Simulation summary

CaH2O2 (P21/c), neutral H vacancy (site 2 of 2), 40-atom cell
functional: Hartree-Fock
total magnetic moment per cell: 1 Bohr magnetons
highest spin moment of any atom: 0.851 Bohr magnetons